According to PBEsol+DMFT, ordered Ti₀.₅Hf₀.₅Cr₂ [F4̄3m, no. 216] has a largest lasting moment of a d shell in the paramagnet of 0.141 μB, a largest instantaneous moment of a d shell of 2.014 μB and a mass enhancement of the quasiparticles of 1.227.
At the r2SCAN level, La₂Pd₂SiAs [P6̄m2, no. 187] shows a formation energy of -1.19 eV per atom.